DFT results

formula & system & functional & remark & result \\
\hline
gaseous SiI2 & - & PBE0-D3(BJ) & - & distance between bonded Si and I atoms 2.48 Å \\
gaseous SiI(NMe2)3 & name: tris(dimethylamino)iodosilane & ωB97X-D3(BJ) & - & internuclear separation R(Si–I) 2.491 Å; centre-to-ligand Si–N distance 1.701 Å; I–Si–N valence angle 107 degrees; N–Si–N angle 112 degrees \\
SiH$_2$I$_2$ + BH$_3$ → SiH$_3$I + BH$_2$I (gas-phase ligand exchange) & - & ωB97X-D3(BJ) & - & length of the reacting Si–I bond in the first reactant 2.41 Å; MBO(Si–I) for the reacting bond in the first reactant 1.18; q(Si) (Hirshfeld, reactant 1) 0.24 e; length of the reacting B–H bond in the second reactant 1.20 Å; B-H Mayer BO (reacting bond, reactant 2) 0.98; B Hirshfeld charge (reactant 2) 0.18 e \\
SiH$_2$Cl$_2$ + AlI$_3$ → SiHCl$_2$I + AlHI$_2$ (gas-phase ligand exchange) & - & ωB97X-D3(BJ) & - & interatomic distance R(Si-I) of the newly created bond in the first product 2.40 Å; Mayer bond order (MBO) of the newly formed Si–I bond in the first product 1.21; charge on Si in the first product from Hirshfeld population analysis 0.30 e; newly formed Al–H bond distance in product 2 1.57 Å; MBO(Al–H) for the new bond in the second product 0.96; Hirshfeld charge at the Al center of the second product 0.41 e \\
transition state for the insertion reaction SiH$_2$I$_2$ + SiCl$_2$ → SiH$_2$ISiCl$_2$I in the gas phase & singlet path & ωB97X-D3(BJ) & - & breaking silicon–iodine bond distance 2.57 Å; Si–I Mayer BO (bond being broken) 0.82; length of the forming Si–Si bond 2.58 Å; Mayer bond index of the incipient Si–Si bond 0.54; length of the forming Si–I bond 2.73 Å; Mayer bond order of the forming Si-I bond 0.61 \\
gaseous SiI(NMe2)⁻ & doublet, anion of: (dimethylamido)iodosilicon & ωB97X-D3(BJ) & - & internuclear separation R(Si–I) 2.734 Å; internuclear separation R(Si–N) 1.775 Å; I–Si–N valence angle 97 degrees \\
reactant adduct in the vapor-phase ligand-exchange step MoI$_4$ + Si$_2$H$_6$ → MoHI$_3$ + SiH$_3$SiH$_2$I & triplet & ωB97X-D3(BJ) & - & silicon–iodine distance for the bond that the reaction forms 3.91 Å; Si-I Mayer bond order (bond formed by the reaction) 0.00 \\
gaseous SiI3 & - & PBE0-D3(BJ) & - & central-atom-to-ligand Si-I distance 2.445 Å; IAO partial charge of the central Si atom 0.29 e; QTAIM charge on the central Si 1.45 e \\
the product complex of the gas-phase reaction HfI4 + SiCl(OSiH3)3 → HfClI3 + SiI(OSiH3)3 & singlet; second reactant: a molecular model of a chloride; surface modeled: silica & ωB97X-D3(BJ) & - & silicon–iodine distance for the bond that the reaction forms 2.42 Å; Si-I Mayer bond order (bond formed by the reaction) 1.03 \\
the product complex of the gas-phase ligand exchange SiH2I2 + Al(CH3)3 → SiH2ICH3 + Al(CH3)2I & singlet & ωB97X-D3(BJ) & - & d(Si–I) for the bond broken by the reaction 3.90 Å; MBO(Si–I) for the bond broken during the reaction 0.03; d(Al–C) for the bond broken by the reaction 4.15 Å; MBO(Al–C) for the bond broken during the reaction 0.00; silicon–carbon distance for the bond that the reaction forms 1.85 Å; Si-C Mayer bond order (bond formed by the reaction) 1.15 \\
HfI$_4$ + Si$_2$H$_6$ → HfHI$_3$ + SiH$_3$SiH$_2$I TS (ligand exchange, gas phase) & singlet path & ωB97X-D3(BJ) & - & length of the forming Si–I bond 2.69 Å; Mayer bond order of the forming Si-I bond 0.69 \\
gaseous SiI(NMe2)2⁻ & singlet, anion of: bis(dimethylamido)iodosilicon & ωB97X-D3(BJ) & - & internuclear separation R(Si–I) 2.910 Å; centre-to-ligand Si–N distance 1.770 Å; smallest angle between Si–I and Si–N bonds at the same Si atom 95 degrees; maximum I-Si-N angle 96 degrees; N–Si–N angle 103 degrees \\
transition state of the gas-phase ligand exchange SiH2I2 + SiH2Cl2 → SiH2ClI + SiH2ClI & singlet path & ωB97X-D3(BJ) & - & length of the forming Si–I bond 2.53 Å; Mayer bond order of the forming Si-I bond 0.84 \\
transition structure for the gas-phase addition of HfI$_4$ to the CH$_2$SiH$_2$CH$_2$SiH$_2$ ring to form Hf(CH$_2$SiH$_2$CH$_2$SiH$_2$I)I$_3$ & singlet path; second reactant: a molecular model of a carbosilane ring of two Si; surface modeled: a low-k organosilicate & ωB97X-D3(BJ) & another of the model's groups binds in the highest saddle, which may lie too low & length of the forming Si–I bond 2.67 Å; Mayer bond order of the forming Si-I bond 0.70 \\